conversion of adsorbed BH3 and adsorbed fluorine into adsorbed BH2 and adsorbed HF on Mo(110) / harmonic transition-state theory on optB88-vdW//rev-vdW-DF2 (remark: the same calculation in rev-vdW-DF2 missed its lab check on barriers) / common logarithm of the rate constant of the forward reaction in s⁻¹ per site, at 200 °C and unit coverages: -4.1 / common logarithm of the rate constant of the forward reaction in s⁻¹ per site, at 300 °C and unit coverages: -0.9 / common logarithm of the rate constant of the forward reaction in s⁻¹ per site, at 400 °C and unit coverages: 1.4 / log10 of the reverse reaction rate per site in s⁻¹ at unit coverages and 300 °C: 10.7
zirconium cobalt boride ZrCo3B2 (P6/mmm, hexagonal), r2SCAN structure / PBEsol (remark: the lattice has imaginary phonons at 295 K in one or more functionals) / average Fermi velocity: 4.31 ×10⁵ m/s
zirconium disilicide (Cmcm, orthorhombic), Cl interstitial (Cl_i) / PBEsol (remark: not checked against measurements; a host atom left its site as it relaxed) / relative formation energy of Cl (most stable site = 0) under extreme Zr-rich conditions, at which a native defect forms at no energy cost: 3.62 eV / relative formation energy of Cl (most stable site = 0) under extreme Si-rich conditions, at which a native defect forms at no energy cost: 2.01 eV / E_f − E_f,min for Cl sites at mid-range chemical potentials: 2.71 eV
shorted SrRuO3(001)/PbTiO3(001)/SrRuO3(001) MFM stack (tetragonal P4mm ferroelectric, SrO electrode termination), 17 cation planes thick, ending in TiO2, cubic perovskite SrRuO3 strained to fit the film, abrupt single-domain model, with Sn in place of all the outermost cations at its top interface / RPBE on r2SCAN+rVV10 geometries (remark: not checked against measurements; sensitive to spin; a band edge is near the Fermi level in r2SCAN+rVV10, so carriers may spill into the film; carriers spilled into the film in r2SCAN+rVV10, so barriers and fields reflect a pinned band edge, not the interface; such voltages were far off in lab checks, mostly with the wrong sign) / Vbi at D = 0 (top electron barrier minus bottom): -0.22 V
CoCp(CO)2 adsorbed on bare anatase TiO2(101), coverage 0.86 per nm², intact / HSE06-D3//r2SCAN+rVV10 (remark: not checked against measurements) / adsorption energy E_ads (negative = exothermic): -1.06 eV
RP-structured Sr2ZrO4, (001) film at 0% biaxial strain, space group P42/ncm / PBEsol (remark: not checked against measurements) / strain energy E_strain relative to the zero-stress cell: 0.0 meV per formula unit / average in-plane stress (tensile positive): 0.0 GPa
In-Ga-Zn oxide (amorphous, 2:2:1 metal atomic ratio), H atom (neighbours Ga at 1.57 Å (which has 3 O); nearest O at 2.74 and 2.78 Å) at interstitial H (charge -1; as H on metal; nearest metals Ga at 1.6 Å, Ga at 2.4 Å, Zn at 2.5 Å, Zn at 3.0 Å and In at 3.5 Å) / r²SCAN (remark: such values missed their lab check, which had only other elements; a learned potential made the glass; usually not the lowest form at this charge; includes a lasting rearrangement of the glass) / ²H quadrupolar coupling constant (C_Q): 0.074 MHz / ηQ: 0.07
a-InZnO (In:Zn = 1:1), In atom (bonded to 6 O; 3.36 Å from the defect) at an O vacancy holding two H (charge +2; as one H on metal and a hydroxyl; the missing O was bonded to 2 In and 1 Zn; nearest metals Zn at 1.9 Å, In at 2.0 Å, In at 2.3 Å, In at 3.2 Å and In at 3.4 Å) / r²SCAN (remark: such values missed their lab check, which had only other elements; a learned potential made the glass) / C_Q(¹¹⁵In): -136 MHz / ηQ: 0.76
amorphous SiO2 with a free OH surface concentration of 1.4 × 10¹⁴ cm⁻², one impact of a neutral 25 eV Ar atom, incident along the normal, on a line that passes 1.52 Å from O 3.6 Å below the top and 1.12 Å from O 6.3 Å below the top, slab at 0 K, at the moment of the greatest force on the projectile / r2SCAN molecular dynamics (remark: one trajectory, not a mean; a learned potential made the glass) / F_projectile: 28.1 eV/Å / distance from the impinging particle to its closest silicon neighbor: 1.66 Å / projectile depth coordinate measured from the host's highest atom (positive into the solid): 5.15 Å
diffusion of the Si vacancy along the coincidence interface of C54 TiSi2(001) with Ti-terminated TiN(111), matched at 7:19 surface cells, rotated by 4.2°, TiN strained by -3.1% and -3.6%, with a the shortest axis and c the longest / PBEsol (remark: the same calculation in r2SCAN missed its lab check; an idealized interface; not relaxed in its magnetic state; the interface was relaxed in a higher electronic state) / ΔEm ([110]): 0.97 eV / activation energy for in-plane migration normal to [110]: 0.97 eV / migration barrier along the easiest direction, referenced to bulk: 0.49 eV / migration barrier in the easiest direction minus the bulk's, plus the segregation energy: -1.14 eV
cubic boron nitride, Cr atom occupying a B lattice site (Cr_B) / r²SCAN (remark: this charge state isn't settled) / Cr–N nearest-neighbour bond length for charge 0: 1.81 Å / Cr displacement from the ideal lattice site, charge state 0: 0.08 Å / Cr–N nearest-neighbour bond length for charge -1: 1.83 Å / Cr displacement from the ideal lattice site, charge state -1: 0.00 Å
aluminum nitride (P63mc, hexagonal), wurtzite structure, in tension along [2-1-13], other stresses relaxed / r²SCAN / volumetric strain at a tensile strain of 15%: 7.3 % / volumetric strain at a tensile strain of 17.5%: 8.3 % / volumetric strain at a tensile strain of 20%: 9.1 % / volumetric strain at a tensile strain of 22.5%: 9.7 % / volumetric strain at a tensile strain of 24.2%: 9.3 % / volumetric strain at a tensile strain of 25%: 9.3 %
CCN on the Ni/Si-terminated (111) surface of NiSi / RPBE//rev-vdW-DF2 (remark: the same calculation in rev-vdW-DF2 missed its lab check) / ΔEf (vs. CH4(g), NH3(g), H2(g)): 4.50 eV
A-lanthana, vacant O site next to a Si atom occupying a La lattice site (Va_O–Si_La), in its lowest form at each charge / HSE06 (remark: the supercell may bias an open shell's anisotropy; its two charges lie on unlike sites or axes; not checked against measurements) / ε(+2/+1) − E_VBM at ΔV/V = -1.5% (hydrostatic): 4.027 eV / ε(+2/+1) − E_VBM at ΔV/V = +1.5% (hydrostatic): 4.037 eV / (+2/+1) charge transition level above the VBM at -2% biaxial strain in the (001) plane: 3.968 eV / (+2/+1) charge transition level above the VBM at +2% biaxial strain in the (001) plane: 3.956 eV / CTL (+2/+1) from the valence band edge at -1% strain, [100] uniaxial loading, most favourable orientation: 4.010 eV / CTL (+2/+1) from the valence band edge at +1% strain, [100] uniaxial loading, most favourable orientation: 4.064 eV
aqueous C3H8NO2⁺ ion, singlet, protonated at amine N and carboxyl O; ligand, in any protonation state: L-alaninate / ωB97M-V/SMD//B3LYP-D4 with 12 explicit outer waters / mean total outer-water charge ⟨Q_IAO⟩: 0.23 e
initially clean β-Si3N4(10-10) surface after adsorption of 1.5 HCl molecules per nm², 1.32 nm² cell / r2SCAN+rVV10 (remark: a rebuilt layer, which a real surface needn't reach; from a provisional projection) / ⟨ICOHP⟩ of Cl–Si bonds, added Cl bound to 1 Si: -7.83 eV / average Cl–Si ICOBI of added Cl atoms coordinated to 1 Si: 0.89
gas-phase dissociative electron attachment e⁻ + AlMe(nBu) → Al(nBu) + CH3⁻ / r2SCAN-D4//ωB97X-D3(BJ) (remark: not checked against measurements) / thermochemical threshold at 0 K: 2.20 eV
H-passivated Ge(100)-2×1 surface (one H per dimer atom) relative to amorphous SiO2 with 4.1 OH groups per nm², initial uptake of SiH4 with no inhibitor, precursor at 10 Pa / transition-state theory on r2SCAN+rVV10 (no better than guessing on published processes) (remark: this method missed its lab check on sticking probabilities; first steps on ideal surfaces, not a film's selectivity; one patch of a glass that a learned potential made; the slab has a lower form; this approach missed its lab check on selectivity) / decadic logarithm of the rate of uptake on H-terminated Ge normalised to that on SiO2 (400 °C): -3.0 / decadic logarithm of the rate of uptake on H-terminated Ge normalised to that on SiO2 (500 °C): -2.4 / decadic logarithm of the rate of uptake on H-terminated Ge normalised to that on SiO2 (600 °C): -1.9
Ge-O bond breaking by HF2⁻(aq) in GeO2 modeled as a Ge(OH)2F-OGe(OH)3 cluster, 3 further explicit waters, etchant at 1 mol/L, associative path / ωB97M-V/SMD//B3LYP-D4 (remark: this method missed its lab check) / largest free energy barrier at 25 °C measured from the reactants or any preceding minimum: 32.9 kJ/mol / log10 of the Eyring rate constant per bond (s⁻¹) at 25 °C and 1 M etchant: 7.0
hcp cobalt, H interstitial (H_i), in the lowest form on its migration path / PBEsol (remark: a rival form or path lies close; the same calculation in RPBE missed its lab check) / lowest eigenvalue of the elastic dipole tensor (positive for lattice expansion): 2.2 eV / middle principal value of the elastic dipole tensor Pij (positive = expands the crystal): 2.9 eV / maximum eigenvalue of the elastic dipole tensor Pij (positive = expansive): 2.9 eV
dissociation of gaseous Zr(SH)4 into Zr(SH)3 and SH / r2SCAN-D4//ωB97X-D3(BJ) (remark: not checked against measurements) / BDE(0 K): 3.79 eV
the second transition state in the aqueous cleavage of the Si-H bond of SiH(GeH3)2-H (a cluster model of SiGe) by OH⁻, 3 further explicit waters, etchant at 1 mol/L, associative path; at this point: Si-H breaks / ωB97M-V/SMD//B3LYP-D4 / Wiberg bond order between the central Si and the leaving H: 0.16 / central Si atomic charge (IAO): 0.72 e / IAO atomic charge on the departing H atom: -0.47 e
CuBe2 (Fd-3m) / PBEsol + Boltzmann transport (remark: the same calculation in r2SCAN missed its lab check) / ρph(295 K): 5.04 μΩ-cm / ρph(373 K): 7.06 μΩ-cm / ρph(673 K): 14.6 μΩ-cm
layered hexagonal Al0.67Sc0.33N (layers constrained to be planar) doped with 6.25% Ca on the cation sublattice and charge-compensated by 2.08% vacancies on the N sublattice, stress-free, one quasi-random Al29Sc16Ca3N47 cell / PBEsol (remark: not checked against measurements) / energy relative to the wurtzite phase: 34.1 meV per formula unit